Computed values

Within rev-vdW-DF2, trimethyl(pyrrolidino)silane adsorbed on Ru(0001), with a quarter layer of O in hcp hollows (2×2) (coverage 0.99 per nm², intact) is found to have a shortest bond from adsorbate H to surface Ru of 1.94 Å.
the conversion of adsorbed CCHCHCCCHO and adsorbed oxygen into adsorbed CCHCHCCCO and adsorbed OH on Rh(211) was studied in harmonic transition-state theory on rev-vdW-DF2 (remark: this method missed its lab check on barriers), where its log10 of the forward rate constant in s⁻¹ (200 °C, per site at unit coverages) equals 0.2, its log10 of the forward rate constant in s⁻¹ (300 °C, per site at unit coverages) equals 2.5, its log10 of the forward rate constant in s⁻¹ (400 °C, per site at unit coverages) equals 4.1 and its log10 of the backward rate constant in s⁻¹ (300 °C, per site at unit coverages) equals 1.5.
Within r²SCAN + T-matrix and Boltzmann transport, a phosphorus substitutional on gallium in GaAs (charge state +1, 1 unpaired electron, free-carrier scattering neglected) (remark: this method missed its lab check on dopants that give free carriers; the defect's scattering is probably a little low; leaves out scattering by the defect's spin or reorientation) is found to have a lattice thermal conductivity at 300 K (1e17 defects/cm³) of 42.4 W/(m K), a lattice thermal conductivity at 300 K (1e18 defects/cm³) of 40.8 W/(m K), a lattice thermal conductivity at 300 K (1e19 defects/cm³) of 32.8 W/(m K), a lattice thermal conductivity at 300 K (1e20 defects/cm³) of 17.5 W/(m K) and a lattice thermal conductivity at 300 K (1e21 defects/cm³) of 5.69 W/(m K).
Within transition-state theory on r²SCAN+rVV10, the reaction Si-H + CH3OH → Si-OCH3 + H2 of one molecule with one Si-H bond in hydrogenated silicon nitride glass (SiN:H, H atomic fraction 20%) represented by Si$_{44}$N$_{62}$H$_{26}$ (cleavage of one 1.47 Å bond chosen for a low-lying transition state, between an attacked Si bonded to 1 H and 3 N and a leaving H bonded to 1 Si) (remark: not checked against measurements; the glass is a bond-switching model; no tunnelling or back reaction) is found to have a log10 of the prefactor in s⁻¹ (including the zero-point term, 25 °C) of 14.2, a log10 of the rate constant in s⁻¹ (once the molecule is beside the bond, 400 °C) of -1.4, a log10 of the rate per bond in s⁻¹ (in equilibrium with the gas at 1 bar, 400 °C) of -2.5, a log10 of the prefactor in s⁻¹ (including the zero-point term, 400 °C) of 12.9, a log10 of the rate constant in s⁻¹ (once the molecule is beside the bond, 900 °C) of 4.4 and a log10 of the rate per bond in s⁻¹ (in equilibrium with the gas at 1 bar, 900 °C) of 0.8.
Within LAK with a full core hole on r²SCAN geometries, an O atom (neighbours Ga at 1.90 Å (which has 4 O), Zn at 2.04 Å (5 O), Zn at 2.12 Å (5 O), In at 2.17 Å (6 O)) in amorphous InGaZnO4 (defect-free, quenched sample 5, 1 eV broadening, energy scale calibrated to ZnO's measured peak) (remark: such values missed their lab check; a learned potential made the glass) is found to have an onset of the O K-edge absorption (where the cross-section reaches 0.25 Mb) of 532.21 eV, a centroid of the O K-edge absorption (over 528 to 548 eV) of 538.45 eV, a peak energy of the O K-edge absorption (1st of 3 peaks) of 534.4 eV, a peak energy of the O K-edge absorption (2nd of 3 peaks) of 537.5 eV and a peak energy of the O K-edge absorption (3rd of 3 peaks) of 540.9 eV.
Within transition-state theory on optB88-vdW//r²SCAN+rVV10, the reaction [S]* + MoF6 → F* + [S]MoF5* at a full inhibitor layer of butanethiol (bound by BuSH → C4H9* + S* + ½ H2; 2.7 per nm²) on bare W(110) (1.48 nm² cell, gas at 10 Pa) (remark: not checked against measurements; from a constrained structure, not a true saddle; with estimated vibrations) is found to have a log10 of the rate constant of the reaction from the adsorbed state in s⁻¹ (400 °C) of 2.9.
Within PBEsol on r²SCAN+rVV10 geometries, a freestanding rutile-type TiO$_2$ (P42/mnm) nanosheet with (100) faces and a thickness of 6 cation layers (+2% in-plane biaxial strain, unpassivated) (remark: not checked against measurements) is found to have a surface energy (mean of both faces, relative to the equally strained crystal) of 0.76 J/m2 and a magnitude of the difference between its faces' vacuum levels of 0.00 eV.
atomic boron adsorbed on tetragonal MoSi$_2$(112) with Si termination was studied in rev-vdW-DF2 (remark: the surface itself rearranges; an adsorbed atom has sunk below the surface), where its net Bader charge on the adsorbate equals -1.70 e, its work function change on adsorption (one adsorbate per 1.24 nm²) equals 0.07 eV and its highest harmonic wavenumber of the adsorbate equals 629 cm-1.
Within PBE0-D3(BJ), the gas-phase reaction TeMe(NH2) → TeMe + NH2 is found to have a Te-N distance to the leaving ligand in the reactant of 2.029 Å, a total Wiberg-Mayer bond order to the leaving ligand of 0.94, a relaxed force constant of the bond that breaks of 246 N/m, a Bader charge on the leaving ligand in the reactant of -0.43 e and an electronic dissociation energy to unrelaxed fragments of 256 kJ/mol.
Within r²SCAN+rVV10, a free-standing (110) film of 8 cation layers cut from polar orthorhombic (Pca21) Hf0.5Zr0.5O2 (polar axis c, Hf and Zr in alternate planes, 2×1 cell, bare) (remark: not checked against measurements) is found to have a mean cation Bader charge in cation layer 1 (counted from the surface, mean of both faces) of 2.58 e, a mean cation Bader charge in cation layer 2 (counted from the surface, mean of both faces) of 2.66 e, a mean cation Bader charge in cation layer 3 (counted from the surface, mean of both faces) of 2.67 e and a mean cation Bader charge in cation layer 4 (counted from the surface, mean of both faces) of 2.67 e.
Within LAK on r²SCAN geometries, an O atom (neighbours Ga at 1.87 Å (which has 4 O), Zn at 1.93 Å (3 O), Zn at 2.00 Å (3 O), Zn at 2.11 Å (4 O); 2.87 Å from the defect) at an O vacancy (charge +1; the missing O was bonded to 4 Zn; nearest metals Zn at 1.8 Å, Zn at 2.1 Å, Zn at 2.3 Å, Zn at 2.5 Å and Zn at 3.4 Å) in gallium zinc oxide (amorphous, 1 Ga per 5 Zn) (remark: a learned potential made the glass; this form is never the stable one in HSE06) is found to have a net s spin on the atom (in its PAW sphere) of 0.008 electrons and a net p spin on the atom (in its PAW sphere) of 0.055 electrons.
gas-phase fragmentation of the GeH$_3$I⁻ anion to I⁻ and neutral GeH$_3$ was studied in ωB97M-V//ωB97X-D3(BJ) (remark: not checked against measurements), where its dissociation energy at 0 K equals 0.52 eV.
Within PBEsol ΔSCF on r²SCAN+rVV10 geometries, a surface Al atom (bonded to 3 O, and to C of the adsorbate; 0.4 Å above the adsorbate-free surface's top heavy atom) beside intact adsorbed ZnEt2 on pristine α-Al$_2$O$_3$(0001) (surface concentration Γ = 0.73 nm⁻²) (remark: its lab check passed, but had no case like this; at best metastable, as a reacted form is lower) is found to have a core-level Al 2p3/2 binding-energy shift (relative to the substrate's own line) of 0.00 eV.
cyclo-C(CH$_3$)CH$_2$CH$_2$CH$_2$CH adsorbed on Pt(111) was studied in rev-vdW-DF2, where its zero-point energy change on adsorption equals -0.01 eV, its net Bader charge on the adsorbate equals 0.14 e, its work function change on adsorption (one adsorbate per 1.29 nm²) equals -0.88 eV and its highest harmonic wavenumber of the adsorbate equals 2993 cm-1.
the surface reaction SiH$_2$Cl$_2$_ads → SiH$_2$Cl_ads + Cl_ads on C54-type TiSi$_2$(131) terminated by both Si and Ti atoms (axis convention a < b < c) was studied in RPBE//rev-vdW-DF2 (remark: it probably has a faster way to split), where its activation barrier from the adsorbed reactant equals 0.31 eV and its energy of the transition state relative to the gas-phase reactant equals -0.34 eV.
Within BEEF-vdW on rev-vdW-DF2 geometries, an ordered monolayer of the alkene C8H8 (Si-H* + R-CH=CH2 → Si-CH2CH2R*, R = phenyl) on H–Si(100)-2×1 (two H per dimer, one on each Si) (3.38 molecules per square nanometre, with 2 in the computational cell) (remark: this kind of calculation missed its lab check; such changes were mostly too negative) is found to have a change in work function on coating (the step in the vacuum level, with no band bending) of -0.47 eV.
tetragonal P42/nmc Hf$_{0.5}$Zr$_{0.5}$O$_2$ with Ti substituting 6.25% of the cations (epitaxially strained to the (111) plane of the polar phase at -2% biaxial strain, in its own lowest-energy orientation, single Hf$_{15}$Zr$_{15}$Ti$_2$O$_{64}$ SQS) was studied in r²SCAN+rVV10 (remark: the tetragonal cell is distorted, and is tetragonal only on average), where its volume per cation site equals 33.74 Å³ and its mean in-plane stress (positive if tensile) equals -0.4 GPa.
Within HSE06 on r²SCAN geometries, a Zn atom (neighbours O at 1.94, 1.96, 2.01 and 2.03 Å; H at 1.80 Å; nearest metal Zn at 2.85 Å; 1.8 Å from the defect) at interstitial H (charge 0; as H on metal; nearest metals Zn at 1.8 Å, Zn at 1.8 Å, In at 2.1 Å, Zn at 2.9 Å and In at 3.5 Å) in amorphous mixed oxide of indium, gallium and zinc in the atomic proportions 5:1:6 (remark: a learned potential made the glass; the structure isn't a minimum in HSE06; this form is never the stable one in HSE06) is found to have a net s spin on the atom (in its PAW sphere) of -0.011 electrons, a net p spin on the atom (in its PAW sphere) of -0.005 electrons and a net d spin on the atom (in its PAW sphere) of 0.054 electrons.
gas-phase cleavage of the parent ion GaBrI⁺ into the fragment ion GaI⁺ and atomic Br was studied in ωB97M-V//ωB97X-D3(BJ) (remark: not checked against measurements), where its dissociation energy at 0 K equals 3.02 eV.
Ru at the Cu(111)/β-Si$_3$N$_4$(0001) coincidence interface (one solute per 0.50 nm² of interface, lattice-matched at 9:1 surface cells with a 0° twist, mismatch strain of -0.3% and -0.3% taken up by Si$_3$N$_4$) was studied in r2SCAN meta-GGA (remark: not checked against measurements; an idealized interface, with no sites tried inside the Si3N4; the conductor would break within itself first; the fracture surfaces are metastable), where its free-surface segregation energy from a substitutional site in bulk Cu (negative if bound) (solute on the Cu fracture surface) equals 0.10 eV.
gaseous GaCl3(SMe2) (name: trichloro(dimethyl sulfide)gallium) was studied in ωB97M-V//ωB97X-D3(BJ), where its Ga 4s share of the extra electron's orbital in the fragmented anion equals 36 %, its Cl 3p share of the extra electron's orbital in the fragmented anion equals 34 %, its Ga 4p share of the extra electron's orbital in the fragmented anion equals 23 %, its share of the extra electron's orbital in the fragmented anion that lies outside the free atoms' occupied shells equals 6 % and its root-mean-square radius of the extra electron's orbital in the fragmented anion equals 2.0 Å.
Within DD-RSH-CAM, a potassium substitutional on aluminum in AlN (remark: this charge state isn't settled) is found to have a distance from the K atom to its nearest neighbour, N (charge -2) of 2.35 Å and a displacement of the K atom from the lattice site (charge -2) of 0.13 Å.
Within rev-vdW-DF2, the reaction H2* → 2 H* on Ir(111) precovered with 9.7 O per nm² (1.03 nm² cell) (remark: this method missed its lab check on clean surfaces' barriers; the barrier may be too high, as the path starts above the reactants' lowest state; a stray imaginary mode, so a lower structure may lie near; the layer rearranges into a higher form than its reference, and a lower one may exist; the search may have missed a lower arrangement of the layer; DFT didn't follow the whole path) is found to have an activation barrier from the adsorbed reactant of 0.43 eV and an energy of the transition state relative to the gas-phase reactant of 0.36 eV.
Within rev-vdW-DF2//r²SCAN+rVV10, the etch step *ZrF + HF(g) → *ZrF-F + H (on 1 O) (HF splitting its H-F bond; once the site has reacted with 1 HF) on uncovered monoclinic ZrO$_2$ ($\bar{1}$11) (cell area 1.33 nm²) (remark: not checked against measurements) is found to have an adsorption energy before reaction (negative if bound) of -1.08 eV and a reaction energy (from the separated reactants to the product) of -1.28 eV.